compound & space group & system & theory & remark & result \\
\hline
Cu3Ni & I4/mmm & -1% uniaxial strain along [100] & WC & - & mean carrier speed at the Fermi energy 5.467 10⁵ m/s \\
K₃HI₂ & #123 & - & PBE+D3(BJ) & without LO-TO splitting & highest-frequency Γ mode without LO–TO splitting 651 1/cm \\
Re₂N₃F₃ & #5 & - & r2SCAN & - & calculated bandgap 0.00 eV \\
SnNbS2Se2 & P3m1 & - & MACE-MPA-0 (machine-learned potential) & doubtful: it includes the strain energy of another functional's geometry & formation energy -0.46 eV atom⁻¹ \\
MnWB₂ & #38 & - & PBEsol & - & formation energy -0.46 eV atom⁻¹ \\
RbH₈InN₄ & #85 & +1.5% biaxial strain in the (001) plane, other dimensions held & PBE0@PBE & - & calculated bandgap 4.57 eV \\
YRu₃Al₂ & #191 & - & PBEsol & - & formation energy -0.33 eV atom⁻¹ \\
Pb₃Cd₃S₂Se₄ & #99 & +0.8% biaxial strain in the (110) plane & r2SCAN & - & unit cell dimension a 4.216 Å; lattice parameter c 17.53 Å; density ρ 7.134 g/cm3; mean nearest-neighbor separation 2.788 Å; d_min(Pb–first shell) 2.812 Å; strain perpendicular to the (110) plane -0.208 % \\
BaMgF₄ (barium magnesium fluoride) & #123 & - & PET-MAD-S 1.6 (machine-learned potential) & - & formation energy -3.76 eV atom⁻¹ \\
TiO2 & P3221 & - & Buckingham (force field) & - & total energy with respect to the P3121 structure 0.00 meV atom⁻¹ \\
Zn2SeTe & P3m1 & - & revPBE & without LO-TO splitting & highest-frequency Γ mode without LO–TO splitting 192 1/cm \\
LaScAl₂O₆ & #155 & - & MACE-MPA-0 (machine-learned potential) & without LO-TO splitting & highest-frequency Γ mode without LO–TO splitting 737 1/cm \\